formula; case; theory; remark; mean linear lattice strain if the cell were freed [%]; lattice strain along c if the cell were freed [%]; lattice strain perpendicular to c if the cell were freed [%]; linear lattice strain per dopant density [Å³]; computed change in the band gap from the dopants' lattice strain alone [eV]
Si3Ge (space group P-4m2) in which Bi replaces 1.04% of the Si atoms (3.8×10²⁰ cm⁻³); ordered alloy, charge-neutral dopants repeated periodically, Si_2Ge_2-coordinated site, cell at the pristine-host r2SCAN lattice, site symmetry mm2 (C2v); r²SCAN; "not checked against measurements; another form is close in energy, and other methods may prefer it; rough, as the carriers share unlike valleys"; 0.179; 0.251; 0.144; 4.76; 0.007